DFT results

GdAu2(SO4)4 (C2/m) by r2SCAN meta-GGA → mean net atomic charge of Gd from Bader analysis 2.42 e, mean net atomic charge of Au from Bader analysis 1.18 e, mean net atomic charge of S from Bader analysis 4.08 e, mean net atomic charge of O from Bader analysis -1.32 e
Ba4Cr2NbS9 (P321) by r2SCAN meta-GGA → spin splitting between the valence band edges 0.08 eV, E_CBM(opposite spin) − E_CBM 0.02 eV
Hf2Ru12P7 (P-6) by r2SCAN meta-GGA → heat of formation -0.76 eV/atom
Sr2RhCu3 (Fmmm) by r2SCAN meta-GGA → ρλ figure of merit along the worst transport axis 32.7 ×10⁻¹⁶ Ω m²
YRhPtAu (Pmmm) by r2SCAN meta-GGA → B_0 162 GPa
ScMn2B6 (Immm) by r2SCAN meta-GGA → N(E_F) 0.21 per eV per atom
La2OSe2 (Pnma) by r2SCAN+rVV10 → mean net atomic charge of La from Bader analysis 1.95 e, mean net atomic charge of O from Bader analysis -1.35 e, mean net atomic charge of Se from Bader analysis -1.28 e
Ti5VIr6 (Immm) by r2SCAN meta-GGA → ω_p 3.02 eV, square root of the mean-square Fermi velocity 3.56 ×10⁵ m/s, interconnect figure of merit ρλ 21.2 ×10⁻¹⁶ Ω m², plasma frequency along the direction where it is lowest 2.56 eV, plasma frequency along the direction where it is highest 3.73 eV, resistivity–mean free path product along the best axis 12.7 ×10⁻¹⁶ Ω m²
K2SrHgF8 (P2/m) by r2SCAN meta-GGA → calculated energy gap 0.44 eV
NiPtAl (I4mm) by r2SCAN meta-GGA → ρλ figure of merit along the worst transport axis 9.79 ×10⁻¹⁶ Ω m²
Y5Ru2Ga (I4/mcm) by r2SCAN meta-GGA → N(E_F) 0.69 per eV per atom
Fe5Ga3Ge2 (Cmcm) by r2SCAN meta-GGA → N(E_F) 0.36 per eV per atom